{"formula": "CdPbSe2", "sg": "P-4m2", "xc": "DFT-LDA", "remark": "doubtful", "static dielectric constant ε0": 14}
{"formula": "CaC2", "sg": "I4/mmm", "case": "(100)-plane biaxial strain: +2.4%, cell clamped out of plane", "xc": "r2SCAN meta-GGA", "calculated band gap [eV]": 1.8}
{"formula": "BAl3As4", "sg": "R3m", "xc": "HSE06+D3(BJ)", "calculated smallest direct gap [eV]": 1.091}
{"formula": "CsCl-type MgLa", "case": "uniaxial ε_[001] = +2%, ε⊥ = 0", "xc": "DFT-LDA", "remark": "without LO-TO splitting", "top zone-centre optical mode [cm⁻¹]": 203}